## ZnHg3S4 in P63mc
vdW-DF2 results
remark: doubtful: it includes the strain energy of another functional's geometry
mixing enthalpy with respect to P63mc ZnS and P63mc HgS: 11.42 meV atom⁻¹

## ZnHgS2 in Pmc21
vdW-DF2 results
remark: doubtful: it includes the strain energy of another functional's geometry
mixing enthalpy with respect to P63mc ZnS and P63mc HgS: 16.90 meV atom⁻¹